DFT results

According to r2SCAN, Co<sub>8</sub>Ni<sub>24</sub>Si<sub>32</sub>C in Cm (no spin) has a crystallographic density D<sub>x</sub> of 6.07 g cm⁻³, an atomization energy per atom of 5.12 eV atom⁻¹ and a total density of states (TDOS) at E<sub>F</sub> of 0.266 per eV per atom.

According to r2SCAN, HeHf<sub>36</sub> in P-6m2 (no spin) has a crystallographic density D<sub>x</sub> of 13.15 g cm⁻³, an atomization energy per atom of 6.12 eV atom⁻¹ and a total density of states (TDOS) at E<sub>F</sub> of 0.615 per eV per atom.

At the PBEsol level, CoNiSi<sub>4</sub> in R-3m shows a crystallographic density D<sub>x</sub> of 5.03 g cm⁻³, a decomposition energy (negative if stable) of -21 meV per atom and a total density of states (TDOS) at E<sub>F</sub> of 0.18 per eV per atom.

According to r2SCAN, NiFeS<sub>4</sub> in P2<sub>1</sub>/c has a crystallographic density D<sub>x</sub> of 4.74 g cm⁻³, a decomposition energy (negative if stable) of 14 meV per atom and an atomization energy per atom of 3.98 eV atom⁻¹.

According to r2SCAN, V<sub>2</sub>RhIr<sub>5</sub> in P4/mmm has a crystallographic density D<sub>x</sub> of 17.59 g cm⁻³, a decomposition energy (negative if stable) of 14 meV per atom, an atomization energy per atom of 6.82 eV atom⁻¹ and a total density of states (TDOS) at E<sub>F</sub> of 0.43 per eV per atom.

According to r2SCAN+rVV10, CuIn<sub>24</sub>As<sub>7</sub>Te<sub>24</sub> in P1 has a crystallographic density D<sub>x</sub> of 5.70 g cm⁻³, a decomposition energy (negative if stable) of 52 meV per atom and an atomization energy per atom of 3.02 eV atom⁻¹.

According to r2SCAN, μ-phase Ta<sub>6</sub>Ni<sub>7</sub> has a crystallographic density D<sub>x</sub> of 14.02 g cm⁻³, an atomization energy per atom of 6.44 eV atom⁻¹ and a total density of states (TDOS) at E<sub>F</sub> of 0.77 per eV per atom.

According to r2SCAN, Zr<sub>35</sub>Ti<sub>36</sub>FeAl<sub>36</sub> in R-3m (no spin) has a crystallographic density D<sub>x</sub> of 4.97 g cm⁻³, an atomization energy per atom of 4.99 eV atom⁻¹ and a total density of states (TDOS) at E<sub>F</sub> of 0.911 per eV per atom.

At the r2SCAN level, ordered Ni<sub>3</sub>Ge<sub>0.5</sub>Si<sub>0.5</sub> in P4/mmm shows a crystallographic density D<sub>x</sub> of 8.79 g cm⁻³, a decomposition energy (negative if stable) of 0 meV per atom, an atomization energy per atom of 4.88 eV atom⁻¹ and a total density of states (TDOS) at E<sub>F</sub> of 0.48 per eV per atom.

According to r2SCAN, BaGdAgTe<sub>3</sub> in Cmcm has a crystallographic density D<sub>x</sub> of 6.55 g cm⁻³, a decomposition energy (negative if stable) of -35 meV per atom and an atomization energy per atom of 4.11 eV atom⁻¹.

At the r2SCAN+rVV10 level, BiSc3S6 in P21/m shows a crystallographic density D<sub>x</sub> of 4.29 g cm⁻³, a decomposition energy (negative if stable) of 35 meV per atom and an atomization energy per atom of 5.09 eV atom⁻¹.

According to LDA, TaBe<sub>3</sub> in R-3m has a crystallographic density D<sub>x</sub> of 8.68 g cm⁻³, a decomposition energy (negative if stable) of -41 meV per atom and a total density of states (TDOS) at E<sub>F</sub> of 0.25 per eV per atom. Experiment gives it a density of 8.345 g/cm³ (X-ray density).